DFT results

TiPt₉Ga₂ [P4/mmm] by DFT-r2SCAN -> ε_2 at 0.5 eV excluding the intraband (Drude) term 20, ε_2 at 0.75 eV excluding the intraband (Drude) term 25, ε_2 at 1 eV excluding the intraband (Drude) term 34, ε_2 at 1.25 eV excluding the intraband (Drude) term 38, ε_2 at 1.5 eV excluding the intraband (Drude) term 33, ε_2 at 2 eV excluding the intraband (Drude) term 39
Zn6Al [P4/nbm] by DFT-r2SCAN -> ε_2 at 3 eV excluding the intraband (Drude) term 5.2, ε_2 at 5 eV excluding the intraband (Drude) term 1.3
Mg₃Rh₃In₂ [Pmmm] by DFT-r2SCAN -> ε_2 at 0.5 eV excluding the intraband (Drude) term 71, ε_2 at 0.75 eV excluding the intraband (Drude) term 45, ε_2 at 1 eV excluding the intraband (Drude) term 28, ε_2 at 1.25 eV excluding the intraband (Drude) term 22, ε_2 at 1.5 eV excluding the intraband (Drude) term 18, ε_2 at 2 eV excluding the intraband (Drude) term 13
LaSbP₂ [Cm] by DFT-r2SCAN -> ε_2 at 3 eV excluding the intraband (Drude) term 17, ε_2 at 5 eV excluding the intraband (Drude) term 11
Zr4As3P [P-3m1] by DFT-r2SCAN -> ε_2 at 3 eV excluding the intraband (Drude) term 13, ε_2 at 5 eV excluding the intraband (Drude) term 9.3
Ti₂CTe [P6₃/mmc] by DFT-r2SCAN -> ε_2 at 3 eV excluding the intraband (Drude) term 10, ε_2 at 5 eV excluding the intraband (Drude) term 13
Hf₂N [Pnnm] by DFT-r2SCAN -> ε_2 at 3 eV excluding the intraband (Drude) term 11, ε_2 at 5 eV excluding the intraband (Drude) term 7.5
Zr5InSb2 [I4/mcm] by DFT-r2SCAN -> ε_2 at 0.5 eV excluding the intraband (Drude) term 66, ε_2 at 0.75 eV excluding the intraband (Drude) term 43, ε_2 at 1 eV excluding the intraband (Drude) term 36, ε_2 at 1.25 eV excluding the intraband (Drude) term 24, ε_2 at 1.5 eV excluding the intraband (Drude) term 21, ε_2 at 2 eV excluding the intraband (Drude) term 15
MgNi₄Bi [F4̄3m] by DFT-r2SCAN -> ε_2 at 0.5 eV excluding the intraband (Drude) term 127, ε_2 at 0.75 eV excluding the intraband (Drude) term 56, ε_2 at 1 eV excluding the intraband (Drude) term 50, ε_2 at 1.25 eV excluding the intraband (Drude) term 55, ε_2 at 1.5 eV excluding the intraband (Drude) term 36, ε_2 at 2 eV excluding the intraband (Drude) term 20
Sn3SbTe2 [I4mm] by r²SCAN+rVV10 -> ε_2 at 3 eV excluding the intraband (Drude) term 12, ε_2 at 5 eV excluding the intraband (Drude) term 2.4
KAmS₂ [R3̄m] by r²SCAN+rVV10 -> ε_2 at 3 eV excluding the intraband (Drude) term 2.3, ε_2 at 5 eV excluding the intraband (Drude) term 4.3
SrMgCuGa₂ [Imm2] by DFT-r2SCAN -> ε_2 at 3 eV excluding the intraband (Drude) term 12, ε_2 at 5 eV excluding the intraband (Drude) term 4.5
SbS [P3̄m1] by r²SCAN+rVV10 -> ε_2 at 3 eV excluding the intraband (Drude) term 23, ε_2 at 5 eV excluding the intraband (Drude) term 7.4
Th₃In₅ [Cmcm] by DFT-r2SCAN -> ε_2 at 0.5 eV excluding the intraband (Drude) term 60, ε_2 at 0.75 eV excluding the intraband (Drude) term 47, ε_2 at 1 eV excluding the intraband (Drude) term 42, ε_2 at 1.25 eV excluding the intraband (Drude) term 37, ε_2 at 1.5 eV excluding the intraband (Drude) term 30, ε_2 at 2 eV excluding the intraband (Drude) term 25
BaPdP₂ [Amm2] by r²SCAN+rVV10 -> ε_2 at 0.5 eV excluding the intraband (Drude) term 23, ε_2 at 0.75 eV excluding the intraband (Drude) term 10, ε_2 at 1 eV excluding the intraband (Drude) term 4.1, ε_2 at 1.25 eV excluding the intraband (Drude) term 2.6, ε_2 at 1.5 eV excluding the intraband (Drude) term 3.4, ε_2 at 2 eV excluding the intraband (Drude) term 7.6
Au2ZnGa [P4/mmm] by DFT-r2SCAN -> ε_2 at 3 eV excluding the intraband (Drude) term 8.7, ε_2 at 5 eV excluding the intraband (Drude) term 4.1
Ca₃GaSn₁₂ [P4/mmm] by DFT-r2SCAN -> ε_2 at 0.5 eV excluding the intraband (Drude) term 210, ε_2 at 0.75 eV excluding the intraband (Drude) term 189, ε_2 at 1 eV excluding the intraband (Drude) term 108, ε_2 at 1.25 eV excluding the intraband (Drude) term 57, ε_2 at 1.5 eV excluding the intraband (Drude) term 38, ε_2 at 2 eV excluding the intraband (Drude) term 20
Sr₆Pd₂Zn [P3̄1m] by DFT-r2SCAN -> ε_2 at 3 eV excluding the intraband (Drude) term 2.9, ε_2 at 5 eV excluding the intraband (Drude) term 1.9
Cu₄SbP₁₀ [R3m] by DFT-r2SCAN -> ε_2 at 3 eV excluding the intraband (Drude) term 15, ε_2 at 5 eV excluding the intraband (Drude) term 11
Ca₂Mg₃Au₂In [Cm] by DFT-r2SCAN -> ε_2 at 0.5 eV excluding the intraband (Drude) term 84, ε_2 at 0.75 eV excluding the intraband (Drude) term 49, ε_2 at 1 eV excluding the intraband (Drude) term 37, ε_2 at 1.25 eV excluding the intraband (Drude) term 23, ε_2 at 1.5 eV excluding the intraband (Drude) term 16, ε_2 at 2 eV excluding the intraband (Drude) term 17
Hf₂NiIr [P2₁/m] by DFT-r2SCAN -> ε_2 at 0.5 eV excluding the intraband (Drude) term 71, ε_2 at 0.75 eV excluding the intraband (Drude) term 63, ε_2 at 1 eV excluding the intraband (Drude) term 41, ε_2 at 1.25 eV excluding the intraband (Drude) term 30, ε_2 at 1.5 eV excluding the intraband (Drude) term 24, ε_2 at 2 eV excluding the intraband (Drude) term 21
Sn4Bi3 [R-3m] by r²SCAN+rVV10 -> ε_2 at 0.5 eV excluding the intraband (Drude) term 311, ε_2 at 0.75 eV excluding the intraband (Drude) term 148, ε_2 at 1 eV excluding the intraband (Drude) term 93, ε_2 at 1.25 eV excluding the intraband (Drude) term 48, ε_2 at 1.5 eV excluding the intraband (Drude) term 25, ε_2 at 2 eV excluding the intraband (Drude) term 8.6
Zr₂CoRu [P4/mmm] by DFT-r2SCAN -> ε_2 at 0.5 eV excluding the intraband (Drude) term 24, ε_2 at 0.75 eV excluding the intraband (Drude) term 20, ε_2 at 1 eV excluding the intraband (Drude) term 16, ε_2 at 1.25 eV excluding the intraband (Drude) term 17, ε_2 at 1.5 eV excluding the intraband (Drude) term 18, ε_2 at 2 eV excluding the intraband (Drude) term 20
SrAu₄Zn₂ [I4/mmm] by DFT-r2SCAN -> ε_2 at 0.5 eV excluding the intraband (Drude) term 37, ε_2 at 0.75 eV excluding the intraband (Drude) term 29, ε_2 at 1 eV excluding the intraband (Drude) term 33, ε_2 at 1.25 eV excluding the intraband (Drude) term 29, ε_2 at 1.5 eV excluding the intraband (Drude) term 29, ε_2 at 2 eV excluding the intraband (Drude) term 25